Simulation summary

Crystal, Case, Theory, Bader charge of the Si atom [e], Total Bader charge of the ligands [e], Outward displacement of the Si atom [Å], Length of the Si atom's shortest bond to the surface [Å], Number of the Si atom's remaining bonds to the surface
"crystalline SiO2 in the α-cristobalite form, (101) face, with 4.9 F atoms/nm²", "top Si atom (originally bonded to 3 O and 1 F) carrying 1 C2H5 (the surface has 1 F fewer), 1.63 nm² supercell", r²SCAN+rVV10, 3.25, -0.68, 0.07, 1.63, 3